Simulation summary

PbWTe3 (P-1, #2) by r²SCAN+rVV10 → formation enthalpy -0.2 eV atom⁻¹
Ba4TiBi4 (P-43n), (211) surface by r²SCAN+rVV10 → surface energy per unit area 0.7 J m-2
Ti2CoSi2 (C2/m, #12) by r²SCAN → net magnetization 0.0 μB per atom
InPF6 (R-3, #148) by HSE06 → calculated Eg^dir 5.94 eV, calculated SOC-corrected band gap 5.82 eV
BeAl2SiN4 (Pc, #7) by r²SCAN → formation enthalpy -1.5 eV atom⁻¹
K12Ti11RuS30 (P1) by r²SCANh → calculated band gap Eg 1.5 eV
NbRh5P (P4/mmm) by r²SCAN → formation enthalpy -0.7 eV atom⁻¹
Sr3WO6 (R-3) by r²SCANh → calculated band gap Eg 4.4 eV
CaHf2SiO7 (Cmcm, #63) by r²SCAN → calculated band gap Eg 4.8 eV
beryllium telluride (BeTe) (F-43m, #216) by G0W0@r²SCAN → calculated difference between the direct and fundamental G0W0 band gaps without excitonic effects 1.84 eV
MgZnS2 (P3m1, #156) by HSE06 → calculated band gap Eg 3.3 eV
HfTe4 (P2_1/m, #11) by r²SCAN+rVV10 → energy above the convex hull of competing phases 29 meV atom⁻¹